Calculated properties

At the r2SCAN level, monoclinic CoCu (#8) shows a density of states within about 0.4 eV of the Fermi level of 0.694 states/eV per atom, a spin polarisation near the Fermi level of -58.88 % and a largest spin moment on one atom of 1.875 μB.

According to PBE+D3(BJ), orthorhombic NbSe8W3 (#44) ([001] axis strained uniaxially by -1.5%) (remark: doubtful) has a density of states within about 0.4 eV of the Fermi level of 0.270 states/eV per atom.

According to PBEsol, trigonal Al2C4Nb3Ti3 (#156) has a density of states within about 0.4 eV of the Fermi level of 0.360 states/eV per atom.

According to PBEsol, trigonal Ag5InO6Sb (#149) has a density of states within about 0.4 eV of the Fermi level of 0.137 states/eV per atom.